Calculations on CuRu4Sc5 [P4/mmm] with r²SCAN yield a L* value of 72, a CIELAB a* (+ red, − green) of -7, a color parameter b* of 2 and a CIE 1976 a,b chroma of 7.
Calculations on Ir2La3Ge3 [Cmcm] with r²SCAN yield a L* value of 74, a CIELAB a* (+ red, − green) of -1, a color parameter b* of 0.00 and a CIE 1976 a,b chroma of 1.
Calculations on Zn5Au2Ru [I4/mmm] with r²SCAN yield a L* value of 75, a CIELAB a* (+ red, − green) of 2, a color parameter b* of -2 and a CIE 1976 a,b chroma of 2.
Calculations on Co2EuP2 [I4/mmm] with r²SCAN yield a L* value of 75, a CIELAB a* (+ red, − green) of -4, a color parameter b* of 9 and a CIE 1976 a,b chroma of 10.
Calculations on GaTa4GeC2 [P-6m2] with r²SCAN yield a L* value of 75, a CIELAB a* (+ red, − green) of 2, a color parameter b* of 4 and a CIE 1976 a,b chroma of 4.
With r²SCAN, we obtain for Ni2La3Ge7 [Cmmm] a L* value of 79, a CIELAB a* (+ red, − green) of 3, a color parameter b* of 3 and a CIE 1976 a,b chroma of 4.
Calculations on AlGaZn2Sr [I4mm] with r²SCAN yield a L* value of 78, a CIELAB a* (+ red, − green) of -7, a color parameter b* of 2 and a CIE 1976 a,b chroma of 7.
With r²SCAN, we obtain for ErZrSb [I4/mmm] a L* value of 71, a CIELAB a* (+ red, − green) of 0.00, a color parameter b* of 0.00 and a CIE 1976 a,b chroma of 0.00.
Calculations on Al6Au12La [R-3m] with r²SCAN yield a L* value of 88, a CIELAB a* (+ red, − green) of -1, a color parameter b* of 4 and a CIE 1976 a,b chroma of 4.
Calculations on Al4Pt3ScLa2 [P-4m2] with r²SCAN yield a L* value of 78, a CIELAB a* (+ red, − green) of 0.00, a color parameter b* of 7 and a CIE 1976 a,b chroma of 7.
With r²SCAN, we obtain for CuAg4Au5 [P4/mmm] a L* value of 90, a CIELAB a* (+ red, − green) of 1, a color parameter b* of 29 and a CIE 1976 a,b chroma of 29.
With r²SCAN, we obtain for Ti3HfC2Sb2 [P3m1] a L* value of 77, a CIELAB a* (+ red, − green) of 3, a color parameter b* of 12 and a CIE 1976 a,b chroma of 13.
With r²SCAN, we obtain for TiScP [P4/nmm] a L* value of 72, a CIELAB a* (+ red, − green) of -1, a color parameter b* of 4 and a CIE 1976 a,b chroma of 4.
Calculations on AgRh2Sc3 [P4/mmm] with r²SCAN yield a L* value of 71, a CIELAB a* (+ red, − green) of 8, a color parameter b* of 14 and a CIE 1976 a,b chroma of 17.
Calculations on ErAl [Pbcm] with r²SCAN yield a L* value of 79, a CIELAB a* (+ red, − green) of 1, a color parameter b* of 4 and a CIE 1976 a,b chroma of 4.
Calculations on Pd3CuSe6 [R3] with r²SCAN yield a L* value of 82, a CIELAB a* (+ red, − green) of -2, a color parameter b* of -1 and a CIE 1976 a,b chroma of 2.
With r²SCAN, we obtain for SnPd3Mg2 [R-3m] a L* value of 85, a CIELAB a* (+ red, − green) of -3, a color parameter b* of 11 and a CIE 1976 a,b chroma of 11.
With r2SCAN+rVV10, we obtain for Ba3Au3As2 [Cmcm] a L* value of 71, a CIELAB a* (+ red, − green) of -1, a color parameter b* of 1 and a CIE 1976 a,b chroma of 2.
Calculations on AlNiY4 [P2_1/m] with r²SCAN yield a L* value of 77, a CIELAB a* (+ red, − green) of -1, a color parameter b* of 3 and a CIE 1976 a,b chroma of 3.
With r²SCAN, we obtain for Sc3Ga2 [P4/mbm] a L* value of 74, a CIELAB a* (+ red, − green) of 8, a color parameter b* of 9 and a CIE 1976 a,b chroma of 12.
With r²SCAN, we obtain for Al4ZnSr3 [Pmmn] a L* value of 79, a CIELAB a* (+ red, − green) of -1, a color parameter b* of 2 and a CIE 1976 a,b chroma of 2.
Calculations on SnCuRhHf [F-43m] with r²SCAN yield a L* value of 74, a CIELAB a* (+ red, − green) of -3, a color parameter b* of 5 and a CIE 1976 a,b chroma of 6.
With r²SCAN, we obtain for TiNi9Si2 [P4/mmm] a L* value of 83, a CIELAB a* (+ red, − green) of 2, a color parameter b* of 2 and a CIE 1976 a,b chroma of 3.
Calculations on Zr2HfMg2 [I4/mmm] with r²SCAN yield a L* value of 82, a CIELAB a* (+ red, − green) of 1, a color parameter b* of 1 and a CIE 1976 a,b chroma of 1.